DFT results

We ran DFT-PBEsol on ZrO2 (polar orthorhombic, No. 29) doped with In and Ta on 6.25% and 6.25% of the cation sites respectively (fully relaxed, one Zr28In2Ta2O64 special quasirandom structure (SQS), single-domain, x_1 along the long axis and x_3 along P, with P referenced to fluorite) (remark: not checked against measurements) and found that its elastic tensor component C44 is 80 GPa, its elastic tensor component C55 is 80 GPa and its elastic tensor component C66 is 116 GPa.
We ran r2SCAN-D4//ωB97X-D3(BJ) on the gas-phase dissociative electron attachment e⁻ + SnH3(SH) → SnH2(SH) + H⁻ (remark: not checked against measurements) and found that its thermochemical threshold at 0 K is 2.28 eV.
We ran LC-ωPBE-D3(BJ)/SMD//B3LYP-D4 on the reaction in water of the NH2O⁻ anion with the silicon nitride model compound Si(NHSiH3)2F-NHSiH3 to break the Si–N bond (with 3 extra explicit water molecules and 1 M etchant, via an associative route) (remark: this method missed its lab check; the change with temperature is unreliable; ωB97M-V's Si-N barriers are far below those from measured etch rates) and found that its per-bond log10 TST rate (rate in s⁻¹) for 1 M etchant at T = 80 °C is 3.4.
When Ta2Be17 in R-3m (r2SCAN structure) is calculated with LAK + Boltzmann transport with a constant mean free path (remark: the same calculation in r2SCAN missed its lab check), the low-field ordinary Hall constant at 295 K for a field applied along the a direction (positive if hole-like) is 4.03 ×10⁻¹⁰ m³/C, the RH (ordinary, B → 0, B ∥ c, T = 295 K, negative if electron-like) is 0.746 ×10⁻¹⁰ m³/C and the direction-averaged ordinary low-field Hall coefficient RH at 295 K (negative for electrons) is 2.93 ×10⁻¹⁰ m³/C.
When HfO2 (polar orthorhombic Pca2₁) doped with Yb on 12.5% of the cation sublattice and charge-balanced by vacancies on 3.12% of O sites (fully relaxed Hf28Yb4O62 supercell, one special quasi-random structure) is calculated with DFT-r2SCAN (remark: not checked against measurements), the Hill-averaged bulk modulus is 211 GPa and the shear modulus (Voigt–Reuss–Hill average) is 95 GPa.
When an In atom (bonded to 4 O; 1.82 Å from the defect) at an O vacancy holding one H (charge -1; as H on metal; the missing O was bonded to 3 In and 1 Ga; nearest metals Ga at 1.7 Å, In at 1.8 Å, In at 2.5 Å, Ga at 3.6 Å and Ga at 3.7 Å) in amorphous indium gallium oxide with an atomic In:Ga ratio of 1:1 is calculated with DFT-r2SCAN (remark: such values missed their lab check, which had only other elements; a learned potential made the glass; metals trap two of the electrons, and in HSE06 such forms are almost never as stable as charge +1), the QCC C_Q for In-115 is 296 MHz and the EFG tensor asymmetry is 0.33.
We ran r2SCAN+rVV10 on the band of the antisymmetric Hf-Cl stretch of Cl bonded to Hf (2 modes per cell) at the reacting site after the step Si-H* + HfCl4 → Si-HfCl3* + HCl on H-passivated Si(100)-2×1 surface made up of H–Si–Si–H dimers (1.2 nm² supercell) (remark: the product may have lower forms) and found that its bond length averaged over the stretching bonds is 2.303 angstrom and its longitudinal Cartesian force constant between the bonded atoms is 16.1 eV/Å².
We ran r2SCAN+rVV10 on the etch step (*O)SiF3 + PF5(g) → *OPF4 + SiF4(g) (PF5 breaking the last Si-O back bond; once the site has reacted with 2 HF) on a-SiO2 surface with OH coverage of 4.1 nm⁻² (Si site, reactant r(Si-F) = 1.56, 1.57, 1.57 Å and r(Si-O) = 1.60 Å, rupture of the 1.60 Å bond, A_cell = 1.45 nm²) (remark: one patch of a glass that a learned potential made; one site of one small amorphous model; the surface is metastable, as it has a lower form) and found that its slab HOMO energy vs. vacuum after reaction, with any gas-phase product removed is -7.93 eV, its lowest unoccupied eigenvalue of the reacted slab, referenced to the vacuum level, with no gas-phase products present is -1.58 eV and its outward dipole difference per cell, μ_final − μ_initial, between the surfaces after and before the step, with any gaseous product desorbed is 0.13 e Å.
We ran RPBE on N at the Σ3 (111)[1-10] symmetric tilt grain boundary in bcc Mo (1.45 solute atoms per nm²) (remark: the same calculation in r2SCAN missed its lab check) and found that its E_seg at the most stable site (reference: most stable site in bulk Mo, negative = bound) is -2.25 eV.
When the gas-phase dissociation TiCl3(StBu)⁺ → TiCl3⁺ + StBu is calculated with ωB97M-V//ωB97X-D3(BJ) (remark: not checked against measurements; the ion is at best metastable), the fragmentation energy at 0 K is 2.72 eV.
We ran B2GP-PLYP-D3(BJ)//ωB97X-D3(BJ) on gaseous TaCl3I (name: trichloroiodotantalum) (remark: not checked against measurements) and found that its first vertical ionization energy is 7.09 eV, its AIE is 6.83 eV and its EA (adiabatic) is 1.90 eV.
We ran rev-vdW-DF2 on an otherwise clean Pt(111) slab with adsorbed Hf(N(CH3)2)4 (molecular adsorption, coverage 0.94 nm⁻²) (remark: the same calculation in r2SCAN+rVV10 missed its lab check) and found that its ΔE_ads (negative means binding) is -3.52 eV.
We ran r2SCAN+rVV10//rev-vdW-DF2 on the reaction Ni(iPr-amd)2* → Ni(CH3CH(CH2)NC(CH3)NCH(CH3)CH3)(iPr-amd)* + H* on Al/Ni-terminated NiAl(110) (iPr-amd: N,N'-diisopropylacetamidinate) (remark: this method puts whole depositions too far uphill) and found that its energy change of the surface reaction, each species adsorbed on its own is -0.94 eV.
We ran HSE06//r2SCAN+rVV10 on a rearranged form of amorphous Si3N4 with NH2 and NH, after adsorbing 1.7 HCl per nm² (1.16 nm² cell) (remark: a rebuilt layer, which a real surface needn't reach; one patch of a glass that a learned potential made) and found that its change in vacuum level on surface modification, aligned to the potential in the slab interior is 0.52 eV.
When H2 adsorbed on bare Rh(111) (0.99 nm² cell) is calculated with transition-state theory on r2SCAN+rVV10 (remark: r2SCAN+rVV10's magnetism here may be an artefact; the adsorbed molecule has a nearly broken bond), the Arrhenius E_des for intact molecular desorption at 250 °C is 0.60 eV, the log₁₀ of the Arrhenius prefactor for desorption of the intact molecule, in s⁻¹, at 250 °C is 14.1, the log10 of the molecular desorption rate constant in s⁻¹ at 150 °C is 7.0, the log10 of the molecular desorption rate constant in s⁻¹ at 250 °C is 8.4, the log10 of the molecular desorption rate constant in s⁻¹ at 350 °C is 9.3 and the log10 of the molecular desorption rate constant in s⁻¹ at 450 °C is 9.9.
When Ca5Au3 in I4/mcm, No. 140 (r2SCAN-relaxed structure) is calculated with DFT-r2SCAN, the mean Fermi velocity vF is 4.35 ×10⁵ m/s.
When the gas-phase ion-pair formation e⁻ + FeCpMe(CO) → FeMe(CO)⁺ + Cp⁻ + e⁻ is calculated with ωB97M-V//ωB97X-D3(BJ) (remark: not checked against measurements), the thermochemical threshold at 0 K is 8.45 eV.
When interstitial Co in B4C in Cm is calculated with DD-RSH-CAM (remark: a lower state may be missing; this method missed its lab check on levels), the ZPL (h⁺ capture at q = 0) is 2.47 eV, the relaxation energy E_rel (hole capture, initial charge 0) is 0.46 eV, the average phonon energy for hole capture in charge state 0 is 76 meV, the lower bound on the electron–phonon coupling strength (Huang–Rhys S) for hole capture at defect charge 0 is 6.0, the classical barrier height Eb for nonradiative h⁺ capture at q = 0 is 2.21 eV and the luminescence peak if a centre of charge 0 captures a hole radiatively is 2.02 eV.
When the reaction SiCl2I* → SiClI* + Cl* on Si-terminated NbSi2(10-12) is calculated with optB88-vdW//rev-vdW-DF2 (remark: the same calculation in rev-vdW-DF2 missed its lab check), the transition-state energy relative to the adsorbed reactant is 0.34 eV.
We ran ωB97M-V//ωB97X-D3(BJ) on the gas-phase dissociation (SiMe2OMe)2O⁻ (in loosely held pieces) → CH3Si(O)(CH3)OSi(CH3)2OCH3 + CH3⁻ (parent molecule: 1,3-dimethoxytetramethyldisiloxane) (remark: not checked against measurements; the ion is at best metastable) and found that its fragmentation energy at 0 K is 3.51 eV.
We ran r2SCAN + SOC + a Boltzmann size-effect model on Ti2SnC MAX phase in P63/mmc (averaged over orientations, single crystal with fully diffuse surfaces) (remark: not checked against measurements; its bulk resistivity comes from a calculation that missed its lab check) and found that its 295 K resistivity of a square nanowire, 5 nm × 5 nm cross-section is 51.7 uOhm cm, its 295 K resistivity of a square nanowire, 10 nm × 10 nm cross-section is 33.9 uOhm cm, its 295 K resistivity of a square nanowire, 20 nm × 20 nm cross-section is 25.0 uOhm cm and its 295 K resistivity of a square nanowire, 50 nm × 50 nm cross-section is 20.0 uOhm cm.
When orthorhombic Pca2₁ HfO2 (in-plane lattice fixed to the polar phase's (101) plane at -1% biaxial strain, most stable orientation of this phase) is calculated with HSE06 on r2SCAN+rVV10 geometries (remark: not checked against measurements), the E_HOMO − E_HOMO(polar Pca2_1 film), anion-aligned is 0.00 eV and the conduction band minimum relative to that of the polar Pca21 film (aligned at the anions) is 0.00 eV.
We ran r2SCAN + SOC on Al6Re in Cmcm (r2SCAN structure, axes b < a < c) and found that its ballistic-limit conductance per cross-sectional area, current crossing the (001) plane is 0.308 ×10¹⁵ S/m², its ballistic-limit conductance per cross-sectional area, current crossing the (100) plane is 0.193 ×10¹⁵ S/m², its ballistic-limit conductance per cross-sectional area, current crossing the (010) plane is 0.276 ×10¹⁵ S/m², its ballistic-limit conductance per cross-sectional area, current crossing the (110) plane is 0.236 ×10¹⁵ S/m², its ballistic-limit conductance per cross-sectional area, current crossing the (101) plane is 0.243 ×10¹⁵ S/m² and its ballistic-limit conductance per cross-sectional area, current crossing the (011) plane is 0.279 ×10¹⁵ S/m².
When the aqueous oxidation of the Si-Si bond of SiH2(OH)-SiH2CH3 (a cluster model of carbon-doped silicon) by HO2⁻ (3 further explicit waters, etchant at 1 mol/L, multistep oxidation) is calculated with ωB97M-V/SMD//B3LYP-D4 (remark: this method missed its lab check; the change with temperature is unreliable), the Gibbs free energy of activation ΔG‡ at 80 °C for the greatest climb from the reactants or any previously reached minimum is 38.1 kJ/mol and the per-bond log10 TST rate (rate in s⁻¹) for 1 M etchant at T = 80 °C is 7.2.
We ran DFT-r2SCAN on an O atom (bonded to 2 In, 1 Ga and 1 Zn; 2.63 Å from the defect) at interstitial H (charge +1; as a hydroxyl; nearest metals Zn at 2.4 Å, In at 2.6 Å, Zn at 2.6 Å, Zn at 2.8 Å and In at 2.9 Å) in low-density a-InGaZnO4 (ρ = 5.24 g/cm³) (remark: such values missed their lab check; a learned potential made the glass) and found that its NQCC C_Q for ¹⁷O is 3.26 MHz and its EFG tensor asymmetry is 0.41.
When trichloro(cyclopentadienyl)hafnium adsorbed on a full inhibitor layer of aniline (bound by aniline → C6H6N* + ½ H2; 2.0 per nm²) on bare tungsten(110) (1.48 nm² periodic slab, gas held at 10 Pa) is calculated with transition-state theory on r2SCAN+rVV10 (remark: not checked against measurements; the adsorbed precursor has a lower state, perhaps behind a barrier; with estimated vibrations), the log10 of the equilibrium fractional coverage by the intact molecule at 250 °C, ignoring reactions is -4.9.
We ran DFT-r2SCAN on the Σ57 (445)[1-10] symmetric tilt grain boundary in CsCl-type RuAl (remark: not checked against measurements) and found that its grain boundary energy (γgb) is 1.638 J m-2 and its Vxs/A is 0.33 angstrom.
We ran DFT (LDA) on Pca2₁ HfO2 with Zr on 25% of cation sites, the dopants filling neighbouring cation planes one after another along a (at zero stress, Hf24Zr8O64 supercell without domain walls, tensor axes: 1 long axis, 3 along P (P = 0 in fluorite)) (remark: not checked against measurements) and found that its piezoelectric coefficient d33 is -2.8 pm/V, its piezoelectric coefficient d31 is -1.2 pm/V, its piezoelectric coefficient d32 is -2.1 pm/V, its piezoelectric coefficient d15 is -1.7 pm/V, its piezoelectric coefficient d24 is 7.7 pm/V and its effective piezoelectric coefficient d33,f of a clamped film along c is -3.91 pm/V.
We ran ωB97M-V//ωB97X-D3(BJ) on the reactant complex (RC) for HfI4 + Si(NH2)3 → HfI3 + SiI(NH2)3 in the gas phase (doublet; second reactant: a molecular model of a K centre, which is a threefold Si with an unpaired electron; surface modeled: silicon nitride) (remark: not checked against measurements; strong spin-orbit coupling is left out) and found that its relative enthalpy ΔH at 298 K (isolated reactants taken as zero) is -153.8 kJ/mol.
We ran HSE06 on r2SCAN geometries on an In atom (bonded to 6 O at 2.09 to 2.46 Å) in amorphous In-Ga-Zn-O (In:Ga:Zn = 2:1:2) (pristine structure from quench run 2) (remark: such values missed their lab check, which had only other elements; a learned potential made the glass) and found that its QCC C_Q for In-115 is 272 MHz.
When the reaction Ge-S + H2O → Ge-OH + H-S of one molecule with one Ge-S bond in amorphous GeS2 (at the bond with the lowest transition state found) is calculated with r2SCAN+rVV10 (remark: barely checked against measurements; a learned potential made the glass; probably about 0.2 eV too low, to judge by coupled cluster on molecules; the attacked bond doesn't fully break), the Ea (from the molecule's lowest state next to the bond) is 1.15 eV.
When an ordered monolayer of the phosphonic acid C10H6F17O3P (R-PO(OH)2 → RPO3H* + ½ H2, R = 1H,1H,2H,2H-perfluorodecyl) on (111) face of bare silver (3.47 molecules/nm², 1 per cell) is calculated with optB88-vdW on rev-vdW-DF2 geometries (remark: not checked against measurements), the energy change per molecule on reaction of the gas with the uncoated surface (negative if energy is released) is -2.36 eV.